Formula & Symmetry & Theory & Result \\
\hline
In5Ta5O4(CN2)F20 & P4/nmm & hybrid DFT (HSE06) & volume 20.8 Å³ per atom \\
ZnGeTeO6 & P321 & DFT (r2SCAN) & energy of formation -1.46 eV per atom \\